Q: What does MACE-MPA-0 (machine-learned potential) give for OSc6Zn2 (Fm-3m) (on the lattice of Mg2Sc6O) (remark: without LO-TO splitting)?
A: The ω_max(Γ) is 291 1/cm.

Task: estimate the r²SCAN result for Ag4NbPt (F-43m) (on the lattice of NbPtCu4) (remark: without LO-TO splitting).
Answer: ω_max(Γ) 548 1/cm

Q: What does LDA give for Ca3GeS4 (Pmm2) (remark: without LO-TO splitting)?
A: The ω_max(Γ) is 299 1/cm.

Q: What does PBEsol give for MoNb7W4 (I4/mmm) (remark: without LO-TO splitting)?
A: The ω_max(Γ) is 249 1/cm.